DFT results

Compound, Space group, Functional, Average volume per atom [A^3/atom]
ordered W0.25Mo0.75S1.75Te0.25, "P3m1, #156", GFN1-xTB (tight binding), 17.7